Computed values

crystal, symmetry, case, theory, remark, highest zone-center phonon [cm⁻¹]
Co4Mn3Ge, "I4/mmm, #139", "+1.6% (100) biaxial strain, out-of-plane dimension fixed", DFT-r2SCAN, without LO-TO splitting, 292